ordered Mg0.8Zn0.2Pt3 [P4/mmm, #123]
functional: r²SCAN
bulk modulus: 211 GPa

VFe5Si4 [P4/mmm, #123]
functional: r²SCAN
plasma frequency: 3.02 eV
rms Fermi velocity: 3.37 ×10⁵ m/s
resistivity times mean free path: 20.6 ×10⁻¹⁶ Ω m²
lowest plasma frequency: 1.89 eV
highest plasma frequency: 3.45 eV
resistivity times mean free path along best axis: 16.0 ×10⁻¹⁶ Ω m²

Sc5Ru4Ge [P4/mmm, #123]
functional: r²SCAN
nearest neighbours (Sc–Ru): 2.70 Å
nearest neighbours (Sc–Ge): 2.86 Å

Fr2Np3O8(TeO3)2 [P-1, #2]
functional: r²SCAN
electron density of states mass: 11 m_e
effective density of conduction states at 300 K: 9.8e+20 per cm³
distance to the next conduction band of its spin: 0.00 eV
hole density of states mass: 20 m_e
effective density of valence states at 300 K: 2.3e+21 per cm³
distance to the next valence band of its spin: 0.10 eV

C9H10ClNO [P-1]
functional: r²SCAN+rVV10
calculated band gap: 2.09 eV

Mg14NiBi [P-6m2, #187]
functional: r²SCAN
volume: 21.6 Å³/atom

ScCuP2 [P4/nmm, #129]
functional: r²SCAN
quadrupole coupling size (Cu): 7.11 MHz
highest NQR line (Cu): 3.55 MHz

Hf2ZrNi4Bi2Sb2 [I-42m]
functional: r²SCAN
electrons per atom (filled shells, Sb 5p): 3.8
band centre from the valence band top (filled shells, Sb 5p): -2.96 eV